Calculated properties

Compound & Space group & Functional & Bulk modulus [GPa] \\
\hline
BaTiP₂O₈ & P3̄m1 & DFT-PBEsol & 78 \\